| Crystal | Space group | System | Theory | Mean outward relaxation of the nearest neighbours around the defect [Å] | Maximum atomic displacement in the host lattice [Å] |
|---|---|---|---|---|---|
| NbWS2Se2 | P3m1 | neutral Nb vacancy (next to 6 Se), 48-atom cell | r2SCAN+rVV10 | 0.014 | 0.072 |
| VWS₂Se₂ | Pm | neutral vanadium on the tungsten site (site 2 of 2), supercell size: 24 atoms | r2SCAN+D3(BJ) | -0.048 | 0.058 |
| Ba₂AlNbO₆ (barium aluminum niobate) | P4/mmm | neutral vacant oxygen site (VO) (next to 2 Al), supercell size: 40 atoms | r²SCAN | 0.246 | 0.246 |
| CaPt3B | Pm | neutral Ca vacancy, 30-atom cell | r²SCAN | -0.203 | 1.406 |
| MoHfBa₂O₆ | Fm3̄m | neutral vacant hafnium site (VHf), supercell size: 40 atoms | r²SCAN | 0.199 | 0.199 |
| ZnHg₆Se₃Te₄ | Cm | neutral selenium on the mercury site (SeHg) (site 5 of 6), supercell size: 42 atoms | r²SCAN | 0.053 | 1.119 |
| Zn₅Mg₃S₅Te₃ | P3m1 | neutral vacant zinc site (VZn) (site 3 of 5), supercell size: 48 atoms | r²SCAN | 0.203 | 0.308 |
| CuAu₃Ba₂ | Fmmm | neutral vacant gold site (VAu) (site 1 of 2), supercell size: 36 atoms | r²SCAN | 0.029 | 0.119 |